Computed values

formula; symmetry; system; method; formation energy E_f [eV]
trigonal ZnMg3SiGeO8; P3m1; neutral O vacancy (site 3 of 4), 28-atom supercell, referenced to the pure elements; MACE-MPA-0 (machine-learned potential); 6.61
orthorhombic MoW3S8; Imm2; neutral W vacancy (site 1 of 2), 24-atom supercell, referenced to the pure elements; PBE+D3(BJ); 6.17